Computed values

| Crystal | Space group | Theory | DOS within ~0.4 eV of EF [states/eV per atom] |
|---|---|---|---|
| MgSc4CdAl2 | R-3m | GGA-PBE | 0.679 |